Simulation summary

[r2SCAN] GaFe7 in I4/mmm, in the unit cell of Fe7Sn: net magnetic moment μ = 2.32 Bohr magnetons per atom
[PBEsol] Rh4Co4W in Cm, under biaxial strain of -1% in the (100) plane: net magnetic moment μ = 0.56 Bohr magnetons per atom
[LDA] Ni3Co3FeMn in P4mm, +3.6% biaxial strain parallel to (001), zero out-of-plane strain: net magnetic moment μ = 1.38 Bohr magnetons per atom
[LMBJ] PbMn2F6 in P-31m: net magnetic moment μ = 1.11 Bohr magnetons per atom